First-principles data

Task: estimate the GGA-PBEsol result for B2NP (R3m).
Answer: minimum optical phonon frequency ω_min at the Γ point (imaginary modes negative) 289.4 cm^-1

Q: What does r²SCAN give for L12 PaIr₃ (+1.2% isotropic strain within the (001) plane)?
A: The minimum optical phonon frequency ω_min at the Γ point (imaginary modes negative) is 120.9 cm^-1.

Q: What does LDA give for MgAg2 (Immm) (-2.25% uniaxial strain along [001], other dimensions held)?
A: The minimum optical phonon frequency ω_min at the Γ point (imaginary modes negative) is 117.5 cm^-1.

Q: What does PET-OMat-S (machine-learned potential) give for rhombohedral ordered Sn₀.₅Si₀.₅C (R3m, no. 160)?
A: The minimum optical phonon frequency ω_min at the Γ point (imaginary modes negative) is 175.8 cm^-1.

Q: What does GFN1-xTB (tight binding) give for 2H-germanium (+1.2% shear deformation between [112̄0] and [0001])?
A: The minimum optical phonon frequency ω_min at the Γ point (imaginary modes negative) is 49.10 cm^-1.

Q: What does PET-OMAD-S (machine-learned potential) give for hexagonal LaZn₃Si₂ (P6/mmm, no. 191)?
A: The minimum optical phonon frequency ω_min at the Γ point (imaginary modes negative) is 67.92 cm^-1.

Task: estimate the MACE-MPA-0 (machine-learned potential) result for trigonal ordered ZnSe₀.₅Te₀.₅ (P3m1, no. 156).
Answer: minimum optical phonon frequency ω_min at the Γ point (imaginary modes negative) 45.88 cm^-1

Q: What does r²SCAN give for elpasolite Cs2LiLaCl6 (Fm-3m) (+1.5% shear strain between [001] and [110])?
A: The minimum optical phonon frequency ω_min at the Γ point (imaginary modes negative) is 23.74 cm^-1, the mean clamped-ion dielectric constant is 2.777 and the orientationally averaged refractive index in the long-wavelength limit is 1.666.

Q: What does GGA-PBE give for Ba2ZnSO6 (Fm-3m)?
A: The minimum optical phonon frequency ω_min at the Γ point (imaginary modes negative) is -71.96 cm^-1.

Task: estimate the GGA-PBE result for cubic IrCu₃ (Fm3̄m, no. 225) (same cell size and shape as CoCu₃).
Answer: minimum optical phonon frequency ω_min at the Γ point (imaginary modes negative) 170.5 cm^-1

Q: What does LDA give for hexagonal MoSSe (P6̄m2, no. 187) (-0.8% uniaxial deformation along [11̄00])?
A: The minimum optical phonon frequency ω_min at the Γ point (imaginary modes negative) is 32.37 cm^-1.

Task: estimate the GGA-PBEsol result for cubic palladium ditelluride (PdTe₂) (Pa3̄, no. 205).
Answer: minimum optical phonon frequency ω_min at the Γ point (imaginary modes negative) 59.98 cm^-1

Task: estimate the PET-OMAD-S+D3(BJ) (machine-learned potential) result for monoclinic AgAlCl₂Br₂ (Cm, no. 8).
Answer: minimum optical phonon frequency ω_min at the Γ point (imaginary modes negative) 54.13 cm^-1

Q: What does MEAM (force field) give for hexagonal LiMg₇ (P6̄m2, no. 187) (+1% (0001) biaxial strain, out-of-plane dimension fixed)?
A: The minimum optical phonon frequency ω_min at the Γ point (imaginary modes negative) is 105.8 cm^-1.

Q: What does LDA give for tetragonal MgLu₂O₄ (I4/mmm, no. 139) (under an applied pressure of 1.5 GPa)?
A: The minimum optical phonon frequency ω_min at the Γ point (imaginary modes negative) is -146.7 cm^-1.

Task: estimate the RPBE result for trigonal CdZnSSe (P3m1, no. 156).
Answer: minimum optical phonon frequency ω_min at the Γ point (imaginary modes negative) 49.12 cm^-1